## (CH<sub>3</sub>)<sub>3</sub>CNH<sub>2</sub>* → CH<sub>3</sub>C(CH<sub>2</sub>)(CH<sub>3</sub>)NH<sub>2</sub>* + H* on ethylbenzene-precovered Ru(0001) (1.3 molecules/nm²), 1.59 nm² cell, PhEt: ethylbenzene
r²SCAN+rVV10//rev-vdW-DF2 results
remark: the same calculation in rev-vdW-DF2 missed its lab check on clean surfaces' barriers; any barrier to entering the layer is left out
E<sub>TS</sub> − E(gas-phase reactant): -0.70 eV

## H<sub>2</sub>* → 2 H* on Cp-precovered Ir(211) (2.2 Cp/nm²), supercell area of 1.82 nm²
RPBE//rev-vdW-DF2 results
remark: any barrier to entering the layer is left out; the saddle is mainly another motion than the bond's breaking
E<sub>TS</sub> − E(gas-phase reactant): 0.21 eV

## the reaction Rh(MeCp)(chd)* → Rh(chd)* + (MeCp)* on Rh(211) precovered with 7.3 CO per nm², 1.78 nm² cell, chd: 1,3-cyclohexadiene
RPBE//rev-vdW-DF2 results
E<sub>TS</sub> − E(gas-phase reactant): 2.67 eV

## the reaction Mo(CH2CHCH2)4* → Mo(CH2CHCH2)3(CH2CHCH)* + H* on Mo(110) precovered with 9.1 CO per nm², 1.75 nm² cell
r²SCAN+rVV10//rev-vdW-DF2 results
remark: the same calculation in rev-vdW-DF2 missed its lab check on clean surfaces' barriers; a lower path may have been missed
E<sub>TS</sub> − E(gas-phase reactant): -0.80 eV